We ran PBE+D2 on Al3PAsSb (P3m1) (at 8 GPa) and found that its calculated VBM–CBM gap is 0.20 eV. We ran r²SCAN+rVV10 on TaNbC2 (Pm) and found that its DOS within ~0.4 eV of E_F is 0.418 states/eV per atom. We ran PBE on LuVHg (Fmm2) (-3% biaxial strain in the (010) plane, other dimensions held) and found that its magnetization M is 0.00 μB per atom. We ran LDA on ZnO (#216) (biaxially strained by -4.5% in the (110) plane) and found that its energy difference ΔE with respect to the unstrained lattice is 26.79 meV atom⁻¹ and its average in-plane stress (tensile positive) is -7.955 GPa. When AlNbO4 (#115) is calculated with r²SCAN (remark: doubtful), the electron band mass is 0.75 m_e. We ran r²SCAN on PdIn (#221) and found that its DOS within ~0.2 eV of E_F is 0.306 states/eV per atom. When GaAlP2 (#8) is calculated with GFN1-xTB (tight binding), the cell volume per atom is 21.9 Å3/atom. We ran PBEsol on Ag6AlBi (#25) and found that its DOS within ~0.2 eV of E_F is 0.288 states/eV per atom.